DFT results

Calculations on Zr2CAs in P63/mmc, hexagonal with r²SCAN (remark: metallic, and in good metals electrons carry most of the heat) yield an electronic thermal conductivity LσT at 300 K (Wiedemann–Franz) of 17 W/m·K, a ratio of bulk modulus to shear modulus of 1.58, a longitudinal acoustic velocity of 6.79 km/s, a sound velocity vT (shear mode) of 3.98 km/s, a mean sound velocity vm of 4.41 km/s, a θ_Debye of 516 K and a minimum lattice thermal conductivity of 1.3 W/m·K.

With r²SCAN, we obtain for Y3PdZn3Si2 in P-62m (remark: metallic, and in good metals electrons carry most of the heat) an electronic thermal conductivity LσT at 300 K (Wiedemann–Franz) of 11 W/m·K, a ratio of bulk modulus to shear modulus of 1.86, a longitudinal acoustic velocity of 5.11 km/s, a sound velocity vT (shear mode) of 2.86 km/s, a mean sound velocity vm of 3.18 km/s, a θ_Debye of 354 K and a minimum lattice thermal conductivity of 0.84 W/m·K.

Calculations on B2 IrGa with r²SCAN (remark: metallic, and in good metals electrons carry most of the heat) yield an electronic thermal conductivity at 300 K from the Wiedemann–Franz law (PBEsol+SOC) of 59 W/m·K, a ratio of bulk modulus to shear modulus of 3.56, a longitudinal acoustic velocity of 4.64 km/s, a sound velocity vT (shear mode) of 2.10 km/s, a mean sound velocity vm of 2.37 km/s, a θ_Debye of 293 K and a minimum lattice thermal conductivity of 0.85 W/m·K.

With r2SCAN+rVV10, we obtain for BaRh2Sb in R-3m, rhombohedral (remark: metallic, and in good metals electrons carry most of the heat) a r²SCAN Wiedemann-Franz electronic thermal conductivity κel at 300 K of 22 W/m·K, a ratio of bulk modulus to shear modulus of 2.60, a longitudinal acoustic velocity of 3.72 km/s, a sound velocity vT (shear mode) of 1.88 km/s, a mean sound velocity vm of 2.10 km/s, a θ_Debye of 216 K and a minimum lattice thermal conductivity of 0.50 W/m·K.

With r²SCAN, we obtain for CaAg5 in P6/mmm (remark: metallic, and in good metals electrons carry most of the heat) an electronic thermal conductivity LσT at 300 K (Wiedemann–Franz) of 110 W/m·K, a ratio of bulk modulus to shear modulus of 2.67, a longitudinal acoustic velocity of 3.85 km/s, a sound velocity vT (shear mode) of 1.93 km/s, a mean sound velocity vm of 2.16 km/s, a θ_Debye of 234 K and a minimum lattice thermal conductivity of 0.57 W/m·K.

Calculations on NiAs-type AuSn with r²SCAN (remark: metallic, and in good metals electrons carry most of the heat) yield an electronic thermal conductivity LσT at 300 K (Wiedemann–Franz) of 61 W/m·K, a ratio of bulk modulus to shear modulus of 3.71, a longitudinal acoustic velocity of 3.20 km/s, a sound velocity vT (shear mode) of 1.42 km/s, a mean sound velocity vm of 1.61 km/s, a θ_Debye of 168 K and a minimum lattice thermal conductivity of 0.42 W/m·K.

With r²SCAN, we obtain for AlTi3N2 in P63/mmc, hexagonal (remark: metallic, and in good metals electrons carry most of the heat) an electronic thermal conductivity LσT at 300 K (Wiedemann–Franz) of 11 W/m·K, a ratio of bulk modulus to shear modulus of 1.42, a longitudinal acoustic velocity of 9.00 km/s, a sound velocity vT (shear mode) of 5.43 km/s, a mean sound velocity vm of 6.00 km/s, a θ_Debye of 784 K and a minimum lattice thermal conductivity of 2.1 W/m·K.

With r²SCAN, we obtain for LaRh in Cmcm (remark: metallic, and in good metals electrons carry most of the heat) an electronic thermal conductivity LσT at 300 K (Wiedemann–Franz) of 25 W/m·K, a ratio of bulk modulus to shear modulus of 4.11, a longitudinal acoustic velocity of 3.52 km/s, a sound velocity vT (shear mode) of 1.51 km/s, a mean sound velocity vm of 1.71 km/s, a θ_Debye of 177 K and a minimum lattice thermal conductivity of 0.44 W/m·K.